K3Ba2PuO6 (C2/m) | DFT-r2SCAN | calculated Eg (direct) 1.34 eV | calculated band gap with SOC 1.31 eV
SrCa2Cu6 (P6/mmm) | DFT-r2SCAN | principal EFG component Vzz at the Sr site -2.38 ×10²¹ V/m² | η of the EFG at Sr 0.00 | Sr quadrupolar coupling constant CQ (absolute value) 17.6 MHz | maximum strontium nuclear quadrupole resonance (NQR) frequency 2.93 MHz | principal EFG component Vzz at the Ca site -1.34 ×10²¹ V/m² | η of the EFG at Ca 0.00